Calculated properties

BaCu₂Ge₂O₇ in Pnma, temperature: 300; Boltzmann equation in r2SCAN+U; r2SCAN+U average phonon linewidth-to-frequency ratio at 300 K: 1.8 %; relative coherence contribution to the lattice thermal conductivity at 300 K (r2SCAN+U): 16 %
silver zinc tin sulfide in I4̄; r2SCAN's bands and phonons, by Fröhlich's formula; Fröhlich coupling constant α of the more strongly coupled carrier (r2SCAN phonons): 0.7
RbPt₆Cd₆ in Immm; phonons alone in r2SCAN, at 300 K; electron MFP at 300 K from r²SCAN: 8.4 nm
Ruddlesden–Popper bilayer strontium ruthenate in Ccce, (010)-oriented surface; r2SCAN meta-GGA; WF: 1.9 eV
Cs₄Pd in Cmcm; r2SCAN+rVV10; signed spin polarisation of the current (majority +, minority −): -2 %; rms Fermi velocity: 4.05 10⁵ m/s; lowest intraband plasma frequency over all polarization directions: 0.75 eV; resistivity scaling figure of merit ρ0 × λ: 60.6 10⁻¹⁶ Ω m²; ρ0λ along the optimal transport axis: 34.2 10⁻¹⁶ Ω m²; ρλ along the worst axis: 314.6 10⁻¹⁶ Ω m²
Re₃B in R3̄c; Meep, on r2SCAN; 365 nm extinction ratio as a wire-grid polarizer: 44.2 dB; wire-grid polarizer transmittance at 365 nm: 62 %
AgMg2InTe4 in I-42m; HSE06 hybrid DFT; HSE06 Fermi surface complexity factor for electrons: 0.9; smallest principal electron effective mass (HSE06): 0.16 m_e; HSE06 conduction-band effective mass in the heavy-mass direction: 0.19 m_e; min[E_CB2(k) − E_CB1(k)] for k near the CBM (HSE06): 1.09 eV; assured Fermi surface complexity factor for electrons from HSE06: 0.9; assured conduction-band density of states effective mass at the HSE06 level: 0.16 m_e
Dy₅S₄F₇ in I4/mmm; r2SCAN+rVV10; density ρ: 7.72 g/cm3
Pt₂TiO₆ in P2₁2₁2, (110)-oriented surface; r2SCAN+U; specific surface energy: 1.3 J/m²
NbW3 in Pm-3n, (210) surface; r2SCAN meta-GGA; WF: 4.2 eV
Ni₅ZnAl₃Ge in R3m; r2SCAN meta-GGA; shear modulus of elasticity: 64 GPa; Young's modulus of elasticity: 171 GPa
LiCd₃ in Pm3̄m, (110)-oriented surface; DFT-LDA; WF: 4.3 eV